Computed values

hybrid DFT (HSE06) gives Mg5SSeTe3 [R3m] a calculated smallest direct gap of 2.548 eV.